Calculated properties

Within r²SCAN+rVV10, a Sr atom (bonded to 10 C) of gaseous bis(cyclopentadienyl)strontium (SrCp2) (isolated molecule) is found to have a shortest Sr-C bond distance of 2.77 Å and a longest Sr–C bond of 2.79 Å.